Computed values

Cs4SeCl2 (Cmmm) was studied in r²SCAN+rVV10, where its pressure dependence of the mean index of refraction d⟨n⟩/dP equals 109.34 10⁻³ per GPa, its highest photoelastic stress coefficient equals 41.34 per TPa and its maximum Brillouin figure of merit n⁷p²/(ρv) equals 851 10⁻⁹ m² s/kg.